Calculated properties

tetragonal LaVO₄(001) (No. 88), 14.8 Å thick film; r²SCAN+SOC; E_vac − E_VBM: 7.1 eV
trigonal RbKAg₂Te₂ (No. 164); MACE-MPA-0 (machine-learned potential); single-crystal elastic constant C44: 7.95 GPa; Poisson's ratio from the Hill-averaged bulk and shear moduli: 0.259; longitudinal sound velocity vl (polycrystalline): 2.790 km/s; speed of sound (shear waves, polycrystal): 1.591 km/s; Debye temperature ΘD from the average sound velocity: 161.3 K
orthorhombic Ag₁₄GaSn (No. 38), neutral native Ag interstitial (Agᵢ), periodic cell with 32 atoms; vdW-DF-cx; average DOS within approximately ±0.4 eV of the Fermi level: 0.252 states/eV per atom
orthorhombic Pb₄SnS₃Se₂(100) (No. 44), 8.4 Å thick film; EV93; E_vac − E_CBM: 2.9 eV
In4AlP2As3 (Cm), (010) surface, 6.3 Å film; LDA; E_vac − E_CBM: 4.7 eV
BaVAsO6 (P312), neutral As interstitial, 27-atom cell, from the pure elements; GGA-PBEsol; formation energy E_f: 2.1 eV
tetragonal K₄Mg₄As₂BiSb (No. 107); r²SCAN; heat of formation: -0.8 eV per atom
TiNb5Al2C4 (P-3m1), neutral Nb-on-Ti antisite, 48-atom cell, from the pure elements; r²SCAN; formation energy E_f: 0.6 eV
Mg2ZnAl3Sb3Te3 (Cm); HSE; cell volume per atom: 31 Å3/atom
tetragonal TaMoN(101) (No. 129), 5.7 Å thick film; r²SCAN; average distance from each atom to its closest neighbor: 2.104 Å; vertical distance between the film's topmost and bottommost nuclei: 4.686 Å; closest atom–atom distance: 1.997 Å
triclinic Ru₃Ir₂Cu₂Al₃ (No. 2), neutral Ru antisite on the Ir site (Ru_Ir), periodic cell with 30 atoms; GGA-PBEsol; average DOS within approximately ±0.4 eV of the Fermi level: 0.912 states/eV per atom
trigonal Ta₂C(10-10) (No. 162), 12.4 Å thick film; HSE; average DOS within approximately ±0.2 eV of the Fermi level: 0.393 states/eV per atom